Calculated properties

1. InAuHf (I4/mmm): PET-OMat-S (machine-learned potential) stiffness matrix element C44 11.76 GPa, Hill-averaged Poisson ratio 0.369, isotropic aggregate VP 2.967 km s⁻¹, speed of sound (shear waves, polycrystal) 1.352 km s⁻¹, ΘD (elastic) 161.1 K
2. TiCsTe2 (C2/c): DFT-r2SCAN bulk modulus K 12 GPa
3. RuNb2Ta2 (C2/m): r2SCAN+D3(BJ) D(E) averaged from about 0.4 eV below to about 0.4 eV above EF 0.595 states/eV per atom
4. SbSI (C2/m), neutral He interstitial (He_i), 36-atom supercell: HSE06+D3(BJ) computed widest DOS gap near the Fermi level EF 1.956 eV, computed E_gap (HOMO-LUMO) 1.956 eV [experiment: undoped SbSI (phase not stated): optical gap 1.88 eV (single crystal, light polarized parallel to spontaneous polarization, optical absorption)]